We ran ωB97X-D3(BJ) on the post-reaction complex of the ligand exchange RuF5 + Al(CH3)2Cl → RuClF4 + Al(CH3)2F in the gas phase (quartet) and found that its Ru-F distance (bond that the reaction breaks) is 2.34 Å, its Ru-F Mayer bond order (bond that the reaction breaks) is 0.17, its Al-Cl distance (bond that the reaction breaks) is 4.71 Å, its Al-Cl Mayer bond order (bond that the reaction breaks) is 0.00, its Ru-Cl distance (bond that the reaction forms) is 2.19 Å and its Ru-Cl Mayer bond order (bond that the reaction forms) is 1.10.
We ran ωB97X-D3(BJ) on the gas-phase protonolysis TS for RuF5 + CH3CH(CH3)OH → Ru(CH3CH(CH3)O)F4 + HF (quartet path) and found that its Ru-F distance (breaking bond) is 2.12 Å, its Ru-F Mayer bond order (breaking bond) is 0.43, its H-O distance (breaking bond) is 1.41 Å, its H-O Mayer bond order (breaking bond) is 0.25, its Ru-O distance (forming bond) is 1.92 Å and its Ru-O Mayer bond order (forming bond) is 0.78.
When the TS of the gas-phase protonolysis RuOF4 + (CH3)2NNH2 → RuO(CH3N(CH3)NH)F3 + HF (singlet path) is calculated with ωB97X-D3(BJ), the Ru-F distance (breaking bond) is 2.18 Å, the Ru-F Mayer bond order (breaking bond) is 0.43, the H-N distance (breaking bond) is 1.23 Å, the H-N Mayer bond order (breaking bond) is 0.50, the Ru-N distance (forming bond) is 2.08 Å and the Ru-N Mayer bond order (forming bond) is 0.87.